Computed values

PET-OMat-S (machine-learned potential) gives the (11-20) surface of V2NAs (P63/mmc) (6.1 Å film) a specific surface energy of 1.51 J m-2.

SOGGA predicts that the tetragonal CuIr<sub>2</sub>O<sub>6</sub> (100) surface (P4<sub>2</sub>/mnm, No. 136) (8.9 Å thick film) (remark: doubtful: it includes the strain energy of another functional's geometry) has a specific surface energy of 1.67 J m-2.

PET-OMat-S (machine-learned potential) gives the rhombohedral HoKS<sub>2</sub> (11-20) surface (R-3m, No. 166) (8.0 Å thick film) (remark: not the ground state) a specific surface energy of 0.61 J m-2.

DFT-LDA gives the rhombohedral Ir<sub>3</sub>Ru (11-20) surface (R-3m, No. 166) (8.1 Å thick film) (remark: doubtful: it includes the strain energy of another functional's geometry) a specific surface energy of 3.98 J m-2.